[one-shot HSE06 on r2SCAN+rVV10 orbitals and geometries] freestanding (101)-oriented tetragonal Hf0.5Zr0.5O2 (P42/nmc) thin film with a thickness of 6 cation layers, indexed on a 3.6 × 3.6 × 5.2 Å cell, Hf and Zr in alternate planes, bare, doped with 1 Ta for Hf and 1 N for O per 45 Å² cell, dopants in the second cation layer (remark: not checked against measurements; the doped film is only metastable; the k-mesh can miss a band edge): ionisation energy at the face closer to the dopants = 6.78 eV, ionization potential on the side away from the dopants = 7.90 eV, E_vac − E_CBM at the surface near the dopants = 2.05 eV, electron affinity (E_vac − EC), far face = 3.18 eV, calculated E_gap (counting any surface states) = 4.73 eV
[PBEsol] (101)-oriented alpha-cristobalite SiO2 with 4.9 Q3 Si-OH surface sites per nm², band of the Si-O stretch of OH bonded to Si (mixed with the motion of the slab's own bonds; bend of OH bonded to Si; the higher in wavenumber of 2 such; one mode per cell) at the reacting site before the step B-O-H* + Hf(NMe2)4 → B-O-Hf(NMe2)3* + HNMe2 (earlier: BCl3 binds at O-H and loses Cl as HCl, then H2O replaces the grafted group's Cl with OH, releasing HCl (twice)), supercell cross-section 1.6 nm² (remark: not checked against measurements): absolute IR intensity A per cell (E-field perpendicular to the surface) = 1.9 km/mol
[harmonic transition-state theory on optB88-vdW//rev-vdW-DF2] the reaction Ru(PhEt)(chd)* → Ru(cyclo[CH2CHCHCHCHCH])(PhEt)* + H* on Ru(10-15) precovered with 11.8 H per nm², 1.69 nm² cell, PhEt: ethylbenzene, chd: 1,3-cyclohexadiene (remark: the same calculation in rev-vdW-DF2 missed its lab check on clean surfaces' barriers; an adsorbate's ring lies on the surface, and has nearly left its metal; the barrier may be too low, as DFT didn't follow the whole path; may be too fast, as any rise to the separated fragments isn't counted): log10 of the rate constant of the forward reaction in s⁻¹ at 200 °C = 8.4, log10 of the rate constant of the forward reaction in s⁻¹ at 300 °C = 9.1, log10 of the rate constant of the forward reaction in s⁻¹ at 400 °C = 9.7
[optB88-vdW//rev-vdW-DF2] Si2H6 at Si-terminated MoSi2(112) (tetragonal polymorph) precovered by 9.7 CO per nm², cell cross-section 1.24 nm^2 (remark: the same calculation in rev-vdW-DF2 missed its lab check on clean surfaces; the surface itself rearranges; the layer has a lower arrangement that the search missed; may include a further rebuilding of the surface): surface binding energy of the adsorbate, Eb (negative if bound) = -0.49 eV, change in E_ads with respect to the pristine surface (positive = less strongly bound) = -0.03 eV
[HSE06] zincblende Si0.5Ge0.5 (F-43m), Ag_Si defect, an ordered alloy, charge -2, spin 1/2, about C1 symmetry, nucleus: Si with 4 Ge at 2.40 Å, 6.04 Å from the atom with the most spin (remark: the isotropic part lacks core polarization): ²⁹Si Fermi contact term = -13.1 MHz, anisotropic ²⁹Si hyperfine constant b (A∥ = a + 2b) = -2.24 MHz
[r2SCAN on r2SCAN+rVV10 geometries] Nb2O5 (amorphous), reaction Nb-O + HBr → Nb-Br + H-O of one molecule with one Nb-O bond, one representative site, d(Nb–O) = 1.94 Å, ∠Nb–O–Nb = 166°, attacked Nb bound to 7 O, leaving O to 2 Nb (remark: not checked against measurements; a learned potential made the glass; the search is unsure in glasses with a metal): reactant complex energy with respect to the isolated molecule and the empty glass = 1.34 eV
[r2SCAN] wurtzite AlN (P63mc), Mg on Al's site next to interstitial H, charge 0, Cs symmetry, local vibrational mode: the highest of 3, mainly a stretch of N-H: fraction of the mode's kinetic energy localized on the defect's H atom = 0.94, mode kinetic energy fraction on N at 1.03 Å from the defect's H = 0.06, vibration angle of the defect's H atom with respect to the c-axis = 71 degrees
[r2SCAN+rVV10] short-circuited TaN(111)/Al0.86B0.14N(0001)/TaN(111) capacitor with a wurtzite film and N-terminated electrodes, film 8 cation layers thick, zigzag-chain ordering of the rarer cation, NaCl-type TaN coherently strained to the film, monodomain, layers numbered from the interface at the tail of P (remark: not checked against measurements; an electrode reconstructed; an interface reacted): avg. cation Bader charge, cation plane no. 1 = 2.36 e, avg. cation Bader charge, cation plane no. 2 = 2.37 e, avg. cation Bader charge, cation plane no. 3 = 2.36 e, avg. cation Bader charge, cation plane no. 4 = 2.36 e, avg. cation Bader charge, cation plane no. 5 = 2.36 e, avg. cation Bader charge, cation plane no. 6 = 2.36 e
[r2SCAN] amorphous Ga-Zn oxide (Ga:Zn = 5:1), O atom (bonded to 2 Ga and 1 Zn; 3.55 Å from the defect) at an O vacancy holding one H (charge -1; as H on metal; the missing O was bonded to 3 Ga; nearest metals Ga at 1.5 Å, Ga at 1.5 Å, Ga at 1.8 Å, Ga at 3.3 Å and Ga at 3.5 Å) (remark: not checked against measurements; a learned potential made the glass; metals trap two of the electrons; without the cell's charged background, about 0.2 eV higher per unit of positive charge; with the core hole its sign may differ): O 1s binding energy shift in the initial-state approximation, relative to the O mean in the pristine film = -0.07 eV, O 1s binding energy shift in the initial-state approximation, relative to the same atom without the defect = -0.01 eV
[rev-vdW-DF2] Al(N(CH3)2)2 adsorbed on Al-terminated θ-CuAl2(001) precovered with 13.7 O per nm², cell cross-section 1.46 nm^2 (remark: the surface itself rearranges; the layer rearranges into a lower form than its reference; may include a further rebuilding of the surface): work-function difference between the surface with and without the adsorbate = -0.41 eV
[HISS] defect complex of Al_In and F near the interface of amorphous HfO2 on amorphous In2O3, depth in a-In2O3 = 6.7 Å, relative to interface 1 (remark: one site in one model; includes a wider rearrangement of the stack; not checked against measurements): Eb(F) at constant q = 0 (vs. free F atom, Eb > 0 means bound) = 2.30 eV, binding energy with respect to atomic F (positive = exothermic binding) at EF = EV of amorphous In2O3 = 6.74 eV, binding energy of F relative to a free F atom (positive if bound), Fermi level at midgap of amorphous In2O3 = 3.78 eV, Eb(F) at EF = EC of a-In2O3 (vs. free F atom, Eb > 0 means bound) = 3.58 eV
[TASK] (V_O + H) near the interface of amorphous SiO2 with overlying monoclinic HfO2(001), 5.9 Å from interface 1 in m-HfO2 (remark: one site in one model; shallow levels aren't counted; the passivant doesn't stay bonded at the defect; includes a wider rearrangement of the stack; its depth differs with its charge): favored charge state at EF = EV of monoclinic HfO2 = 3 e, charge state of lowest formation energy, Fermi level at the CBM of monoclinic HfO2 = -1 e